[r2SCAN+rVV10 and r2SCAN] orthorhombic BaTeS3 (Pna2_1, no. 33): mean longitudinal polar phonon = 26 meV
[r2SCAN + SOC] orthorhombic Cs7Au5O2 (Immm, no. 71) (remark: The undoped crystal's own electrons and holes change the coefficient by 10 μV/K or more up to 10¹⁹ per cm³ at 900 K, and the second set's often at heavier doping and lower temperature too. Those values, of which some even have their sign reversed, hang on the gap, and on giving electrons and holes the same relaxation time. r2SCAN usually makes a gap too narrow. HSE06 gives these bands a gap of 1.71 eV): undoped conductivity over relaxation time (600 K) = 0.00084 ×10¹⁸ per Ω m s, undoped conductivity over relaxation time (900 K) = 0.030 ×10¹⁸ per Ω m s